{"formula": "gaseous CdS⁺", "case": "doublet, cation of: cadmium monosulfide", "xc": "ωB97X-D3(BJ)", "cadmium–sulfur distance [Å]": 2.316}